DFT results

[r2SCAN meta-GGA] amorphous InGaZnO4 of low density (5.24 g/cm³), 10 O atoms (those within 4 Å of the defect) at interstitial H (charge -1; as H on metal; nearest metals In at 1.8 Å, Zn at 2.0 Å, Zn at 2.4 Å, Zn at 2.5 Å and In at 3.2 Å) (remark: not checked against measurements; a learned potential made the glass; usually not the lowest form at this charge; without the cell's charged background, about 0.2 eV higher per unit of positive charge): mean initial-state ΔE_B(O 1s) relative to the same atoms with no defect = -0.27 eV
[r2SCAN meta-GGA] amorphous Ga-Zn-O with Ga:Zn = 5:1, 11 non-hydroxyl O atoms (those within 4 Å of the defect) at interstitial H (charge +1; as a hydroxyl; nearest metals Ga at 2.5 Å, Ga at 2.5 Å, Zn at 2.6 Å, Zn at 2.9 Å and Ga at 3.1 Å) (remark: not checked against measurements; a learned potential made the glass; without the cell's charged background, about 0.2 eV higher per unit of positive charge): mean initial-state ΔE_B(O 1s) relative to the same atoms with no defect = 0.22 eV
[r2SCAN meta-GGA] a-In–Ga–Zn–O with cation ratio In:Ga:Zn = 2:1:1, 12 O atoms (those within 4 Å of the defect) at an O vacancy (charge +2; the missing O was bonded to 2 In and 1 Ga; nearest metals In at 2.3 Å, Ga at 2.4 Å, In at 2.4 Å, In at 2.7 Å and Ga at 3.5 Å) (remark: not checked against measurements; a learned potential made the glass; includes a lasting rearrangement of the glass; without the cell's charged background, about 0.2 eV higher per unit of positive charge): mean initial-state ΔE_B(O 1s) relative to the same atoms with no defect = 0.13 eV
[r2SCAN meta-GGA] a-In–Ga–Zn–O with cation ratio In:Ga:Zn = 1:1:2, 10 non-hydroxyl O atoms (those within 4 Å of the defect) at interstitial H (charge +1; as a hydroxyl; nearest metals Zn at 2.3 Å, Zn at 2.6 Å, Zn at 2.6 Å, In at 2.7 Å and In at 2.8 Å) (remark: not checked against measurements; a learned potential made the glass; without the cell's charged background, about 0.2 eV higher per unit of positive charge): mean initial-state ΔE_B(O 1s) relative to the same atoms with no defect = -0.09 eV
[r2SCAN meta-GGA] amorphous In-Ga-O with In:Ga = 3:1, 12 O atoms (those within 4 Å of the defect) at an O vacancy (charge +2; the missing O was bonded to 2 In and 1 Ga; nearest metals In at 2.4 Å, In at 2.5 Å, Ga at 3.0 Å, In at 3.2 Å and Ga at 3.4 Å) (remark: not checked against measurements; a learned potential made the glass; without the cell's charged background, about 0.2 eV higher per unit of positive charge): mean initial-state ΔE_B(O 1s) relative to the same atoms with no defect = 0.15 eV
[r2SCAN meta-GGA] a-In–Ga–Zn–O with cation ratio In:Ga:Zn = 5:1:3, 21 O atoms (those within 4 Å of the defect) at an O vacancy holding two H (charge 0; as two H on metals; the missing O was bonded to 2 In and 1 Zn; nearest metals In at 2.1 Å, In at 2.1 Å, Zn at 2.2 Å, In at 3.2 Å and Zn at 3.2 Å) (remark: not checked against measurements; a learned potential made the glass): mean initial-state ΔE_B(O 1s) relative to the same atoms with no defect = -0.12 eV
[r2SCAN meta-GGA] a-In–Ga–Zn–O with cation ratio In:Ga:Zn = 3:1:2, 15 O atoms (those within 4 Å of the defect) at an O vacancy holding one H (charge -1; as H on metal; the missing O was bonded to 4 In; nearest metals In at 1.9 Å, In at 2.0 Å, In at 2.3 Å, In at 2.3 Å and Ga at 3.5 Å) (remark: not checked against measurements; a learned potential made the glass; metals trap two of the electrons, and in HSE06 such forms are almost never as stable as charge +1; without the cell's charged background, about 0.2 eV higher per unit of positive charge): mean initial-state ΔE_B(O 1s) relative to the same atoms with no defect = -0.14 eV
[r2SCAN meta-GGA] a-In–Ga–Zn–O with cation ratio In:Ga:Zn = 2:1:2, 12 O atoms (those within 4 Å of the defect) at an O vacancy holding one H (charge +1; as H on metal; the missing O was bonded to 2 In, 1 Ga and 1 Zn; nearest metals Zn at 1.9 Å, In at 2.2 Å, Ga at 2.4 Å, In at 2.6 Å and Zn at 3.1 Å) (remark: not checked against measurements; a learned potential made the glass; without the cell's charged background, about 0.2 eV higher per unit of positive charge): mean initial-state ΔE_B(O 1s) relative to the same atoms with no defect = 0.14 eV
[r2SCAN meta-GGA] a-In–Ga–Zn–O with cation ratio In:Ga:Zn = 1:3:2, 11 non-hydroxyl O atoms (those within 4 Å of the defect) at interstitial H (charge +1; as a hydroxyl; nearest metals Zn at 2.4 Å, Zn at 2.5 Å, In at 2.6 Å, Ga at 2.6 Å and In at 2.7 Å) (remark: not checked against measurements; a learned potential made the glass; without the cell's charged background, about 0.2 eV higher per unit of positive charge): mean initial-state ΔE_B(O 1s) relative to the same atoms with no defect = 0.07 eV
[r2SCAN meta-GGA] amorphous In-Ga-O with In:Ga = 1:1, 14 O atoms (those within 4 Å of the defect) at an O vacancy (charge 0; the missing O was bonded to 4 In; nearest metals In at 1.7 Å, In at 2.1 Å, In at 2.5 Å, In at 2.6 Å and Ga at 3.8 Å) (remark: not checked against measurements; a learned potential made the glass; includes a lasting rearrangement of the glass): mean initial-state ΔE_B(O 1s) relative to the same atoms with no defect = -0.05 eV
[PBEsol on HSE06 geometries] HfO₂/SiO₂ (IL)/Si(110), model's 2 O atoms bonded to two Si in the amorphous HfO2 in a stack (remark: atoms' shifts narrowly missed their lab check; one small model of the interface; includes this model's interface dipole): mean ΔE_B(O 1s) (initial state, relative to mean E_B inside amorphous SiO₂ on the channel top surface) = 0.17 eV, min. ΔE_B(O 1s) (initial state, relative to mean E_B inside amorphous SiO₂ on the channel top surface) = -0.11 eV, maximum initial-state O 1s core-level shift relative to the mean line inside the amorphous SiO₂ on the upper face of the channel = 0.45 eV
[r2SCAN meta-GGA] amorphous In-Ga-Zn oxide (In:Ga:Zn = 1:2:1), 11 non-hydroxyl O atoms (those within 4 Å of the defect) at interstitial H (charge -1; as a hydroxyl; nearest metals Ga at 2.5 Å, Ga at 2.6 Å, Ga at 2.6 Å, In at 2.7 Å and Ga at 3.4 Å) (remark: not checked against measurements; a learned potential made the glass; metals trap two of the electrons, and in HSE06 such forms are almost never as stable as charge +1; includes a lasting rearrangement of the glass; without the cell's charged background, about 0.2 eV higher per unit of positive charge): mean initial-state ΔE_B(O 1s) relative to the same atoms with no defect = 0.24 eV
[r2SCAN meta-GGA] a-In–Ga–Zn–O with cation ratio In:Ga:Zn = 2:3:1, 12 O atoms (those within 4 Å of the defect) at an O vacancy (charge 0; the missing O was bonded to 2 In, 1 Ga and 1 Zn; nearest metals Ga at 1.6 Å, In at 1.7 Å, Zn at 2.1 Å, In at 2.5 Å and In at 3.5 Å) (remark: not checked against measurements; a learned potential made the glass): mean initial-state ΔE_B(O 1s) relative to the same atoms with no defect = 0.04 eV
[r2SCAN meta-GGA] am-Ga₂O₃, 11 O atoms (those within 4 Å of the defect) at interstitial H (charge -1; as H on metal; nearest metals Ga at 1.6 Å, Ga at 2.4 Å, Ga at 2.6 Å, Ga at 2.9 Å and Ga at 2.9 Å) (remark: not checked against measurements; a learned potential made the glass; the structure isn't a minimum in HSE06; usually not the lowest form at this charge; without the cell's charged background, about 0.2 eV higher per unit of positive charge): mean initial-state ΔE_B(O 1s) relative to the same atoms with no defect = -0.03 eV
[r2SCAN meta-GGA] amorphous In-Ga-O with In:Ga = 1:5, 12 O atoms (those within 4 Å of the defect) at interstitial H (charge -1; as H on metal; nearest metals Ga at 1.5 Å, Ga at 2.5 Å, In at 2.5 Å, Ga at 3.0 Å and Ga at 3.2 Å) (remark: not checked against measurements; a learned potential made the glass; usually not the lowest form at this charge; includes a lasting rearrangement of the glass; without the cell's charged background, about 0.2 eV higher per unit of positive charge): mean initial-state ΔE_B(O 1s) relative to the same atoms with no defect = 0.00 eV
[r2SCAN meta-GGA] amorphous In-Zn-O with In:Zn = 1:3, 12 O atoms (those within 4 Å of the defect) at an O vacancy holding one H (charge -1; as H on metal; the missing O was bonded to 1 In and 3 Zn; nearest metals Zn at 1.9 Å, Zn at 2.0 Å, Zn at 2.1 Å, In at 2.1 Å and Zn at 3.0 Å) (remark: not checked against measurements; a learned potential made the glass; it may ionize in a larger cell; metals trap two of the electrons, and in HSE06 such forms are almost never as stable as charge +1; without the cell's charged background, about 0.2 eV higher per unit of positive charge): mean initial-state ΔE_B(O 1s) relative to the same atoms with no defect = -0.07 eV